crystal & space group & case & theory & remark & WF [eV] \\
\hline
TiCuSb (001) & I4/mmm, no. 139 & thickness t = 13.4 Å & LDA & - & 3.95 \\
Ba$_6$CaMg (100) & I4/mmm, no. 139 & thickness t = 15.9 Å & HSE12s & - & 2.47 \\
NaMnSi2O6 & C2/c & (001) surface, 10.4 Å film & r2SCAN & - & 6.44 \\
SbVS$_4$ & P2/m, no. 10 & 2D form, 2-layer stack & r2SCAN+rVV10 & - & 5.79 \\
CeAgAs$_2$ (100) & P4/nmm, no. 129 & thickness t = 6.1 Å & optPBE-vdW & - & 4.10 \\
NbCo$_2$Cu (110) & Fm$\bar{3}$m, no. 225 & thickness t = 8.2 Å & r2SCAN & - & 4.56 \\
Co2AgAl4 & R-3m & (11-20) surface, 4.2 Å film & r2SCAN & doubtful & 4.38 \\
CrB-type LaGa (100) & - & thickness t = 8.9 Å & r2SCAN & - & 2.87 \\
Ti$_8$In (100) & I4/mmm, no. 139 & thickness t = 13.3 Å & PBEsol & - & 3.37 \\
YRh2Sn & I4/mmm & (100) surface, 4.5 Å film & r2SCAN & - & 3.48 \\
Ir (iridium) & - & (0001)-cut slab, ~13 Å thick & HISS+SOC & - & 5.49 \\
ScIrAl$_2$ & - & (001)-cut slab, thickness ≈ 14 Å, indices referred to the ordered cell & r2SCAN & - & 4.08 \\
LaRhIn (10$\bar{1}$0) & P$\bar{6}$2m, no. 189 & thickness t = 13.1 Å & r2SCAN+D3(BJ) & - & 2.78 \\
YNiCuZn (11$\bar{2}$0) & R3m, no. 160 & thickness t = 8.3 Å & LDA & - & 4.25 \\
TiTa$_2$Ge$_2$ (100) & P4/mbm, no. 127 & thickness t = 10.1 Å & r2SCAN & - & 4.30 \\
rhombohedral CaC$_6$ (10$\bar{1}$0) & - & thickness t = 6.2 Å & r2SCAN & - & 3.21 \\
HfZr3N2 & Amm2 & (010) surface, 15.2 Å film & LDA & - & 2.84 \\
Y$_8$InSe$_4$ (101) & I4/m, no. 87 & thickness t = 11.3 Å & HISS & - & 3.03 \\
Y2ZnIn & Fm-3m & (110) surface, 5.1 Å film & r2SCAN+SOC & - & 3.51 \\
ScZr8 & P6/mmm & (10-10) surface, 7.4 Å film & HSE06 & - & 4.22 \\
Mg$_5$Rh$_4$Pt (110) & P4/mmm, no. 123 & thickness t = 8.7 Å & OFR2 & - & 4.29 \\
Ti$_4$Fe$_5$Ga (101) & P4/mmm, no. 123 & thickness t = 11.4 Å & r2SCAN+rVV10 & doubtful & 3.90 \\
Fe$_3$Al$_2$Ge (10$\bar{1}$0) & P6$_3$/mmc, no. 194 & thickness t = 12.6 Å & HSEsol & - & 4.37 \\
SrRuSb2 & P4/nmm & (100) surface, 10.9 Å film & r2SCAN & - & 3.97 \\
Ca2Pd2Ga & C2/c & (010) surface, 5.6 Å film & HSE06 & - & 3.14 \\
Ba$_2$SnBi$_2$ (100) & P4/mbm, no. 127 & thickness t = 21.0 Å & MGGAC & - & 3.05 \\
MoInO$_4$ (010) & Cmmm, no. 65 & thickness t = 10.2 Å & r2SCAN+rVV10 & - & 4.81 \\
BaMgPtGe$_2$ (100) & I$\bar{4}$m2, no. 119 & thickness t = 4.4 Å & SG4 & - & 2.61 \\
CaScSe$_2$ (110) & P4/mmm, no. 123 & thickness t = 11.2 Å & optPBE-vdW & - & 2.83 \\
Gd$_2$Tl (11$\bar{2}$0) & P6$_3$/mmc, no. 194 & thickness t = 5.4 Å & HSE06 & - & 3.25 \\
Y2Au & Pnma & (010) surface, 14.7 Å film & r2SCAN & - & 3.30 \\
RuIrCu & - & (101) film, about 10 Å thick, with Ag for the outermost Cu & PBEsol & - & 4.71 \\